{"formula": "L12 NbRh3", "xc": "RPBE", "remark": "not checked against measurements", "combined area of the spin-up and spin-down Fermi surfaces [Å⁻²]": 32.4, "mean Fermi velocity vF [×10⁵ m/s]": 5.82, "Fermi-level DOS per atom [states/(eV atom)]": 0.578}
{"formula": "gas-phase reaction Ti(OiPr)4 + HF → TiF(OiPr)3 + iPrOH", "xc": "ωB97M-V//PBE0-D3(BJ)", "remark": "not checked against measurements", "molar enthalpy of reaction, Δ_rH_m, at 298 K [kJ/mol]": -43.9, "free energy change ΔG for the reaction at 298 K, 1 bar [kJ/mol]": -53, "free energy change ΔG for the reaction at 500 K, 1 bar [kJ/mol]": -62, "free energy change ΔG for the reaction at 700 K, 1 bar [kJ/mol]": -71}
{"formula": "the gas-phase dissociation GaMe2(vinyl) → GaMe2 + C2H3", "xc": "PBE0-D3(BJ)//ωB97X-D3(BJ)", "remark": "not checked against measurements", "energy required to break the bond at T = 0 K [eV]": 3.49}
{"formula": "intermediate of the gas-phase oxidative addition Ru(C2H5)Cp(CO) + CH4 → RuH(C2H5)(CH3)Cp(CO)", "case": "singlet state, after bond formation but before bond cleavage", "xc": "PBE0-D3(BJ)//ωB97X-D3(BJ)", "remark": "not checked against measurements", "ΔH(298 K) relative to separated reactants [kJ/mol]": 40.9}
{"formula": "a-SiO2 with a surface OH coverage of 4.1 per nm²", "case": "reaction O-H* + MoF6 → O-MoF5* + HF at a full inhibitor layer of trimethoxy(propyl)silane (bound by Si(nPr)(OMe)3 + H* → SiC5H13O2* + CH4O; 2.8 per nm²), less one molecule per cell,, 1.45 nm² surface unit cell, gas-phase pressure of 10 Pa", "xc": "transition-state theory on rev-vdW-DF2//r2SCAN+rVV10", "remark": "not checked against measurements; one patch of a glass that a learned potential made; the slab has a lower form; with estimated vibrations", "lg(r_net / s⁻¹) per site, competing pathways excluded, T = 250 °C": -7.0, "lg(r_net / s⁻¹) per site, competing pathways excluded, T = 400 °C": -5.5, "lg(r_net / s⁻¹) per site, competing pathways excluded, T = 550 °C": -4.6}
{"formula": "atomic Ni adsorbed on Al/Ni-terminated NiAl(110) precovered with 5.3 Al(CH3) per nm²", "case": "0.94 nm² cell", "xc": "optB88-vdW//rev-vdW-DF2", "remark": "the same calculation in rev-vdW-DF2 missed its lab check on clean surfaces", "formation energy against Ni(s) [eV]": -0.52, "ΔE_ads relative to the clean surface (positive = weaker adsorption) [eV]": -1.43}
{"formula": "gas-phase reaction Hf(NMe2)3(NEtMe) → Hf(NMe2)3 + NEtMe", "xc": "a collision-limit estimate on ωB97M-V//PBE0-D3(BJ)", "remark": "not checked against measurements", "upper limit of log10 k∞ (k∞ in s⁻¹) at 200 °C": -23.8, "upper limit of log10 k∞ (k∞ in s⁻¹) at 300 °C": -16.2, "upper limit of log10 k∞ (k∞ in s⁻¹) at 400 °C": -10.8}
{"formula": "a-InGaZnO4 at a low density of 5.24 g/cm³", "case": "O atom (neighbours Ga at 1.94 Å (which has 5 O), Zn at 1.97 Å (4 O), Zn at 2.09 Å (4 O), In at 2.16 Å (5 O)), quenched, defect-free, sample ID 1, 1 eV broadening applied, energy calibrant: measured ZnO peak", "xc": "r2SCAN with half a core hole", "remark": "not checked against measurements; a learned potential made the glass", "O K-edge XANES peak height (absolute cross section, peak 1 of 3) [Mb]": 1.23, "maximum cross-section σ_max of O K-edge absorption peak 2 of 3 [Mb]": 0.85, "peak absorption cross section σ_peak at the oxygen K edge (3rd peak out of 3) [Mb]": 1.12}
{"formula": "gaseous SiF2(SH)", "case": "name: difluoro(sulfanyl)silicon", "xc": "binary-encounter-Bethe (BEB) theory on Hartree-Fock orbitals with an ωB97M-V threshold", "remark": "not checked against measurements", "electron-impact ionisation rate coefficient for Maxwellian electrons at kT = 2 eV [m³/s]": 2e-16, "electron-impact ionisation rate coefficient for Maxwellian electrons at kT = 3 eV [m³/s]": 1.5e-15, "electron-impact ionisation rate coefficient for Maxwellian electrons at kT = 5 eV [m³/s]": 9.6e-15, "electron-impact ionisation rate coefficient for Maxwellian electrons at kT = 10 eV [m³/s]": 5e-14}
{"formula": "the gas-phase dissociation GeClBr → GeCl + Br", "xc": "CCSD(T)//ωB97X-D3(BJ)", "remark": "not checked against measurements", "energy required to break the bond at T = 0 K [eV]": 3.41}
{"formula": "tetragonal ZrO2", "case": "fluorine interstitial (F_i)", "xc": "DD-RSH-CAM", "remark": "a lower state may be missing; a further charge may be stable; this method missed its lab check", "highest stable charge q [e]": 3, "lowest thermodynamically stable charge state [e]": -1}
{"formula": "gaseous InMe2(NMe2)", "case": "name: (dimethylamido)dimethylindium", "xc": "r2SCAN-D4//ωB97X-D3(BJ)", "remark": "not checked against measurements", "vertical ionisation energy (VIE) [eV]": 7.27, "first adiabatic ionization energy [eV]": 6.75, "adiabatic electron affinity (AEA) [eV]": 0.44, "anion VDE [eV]": 1.06}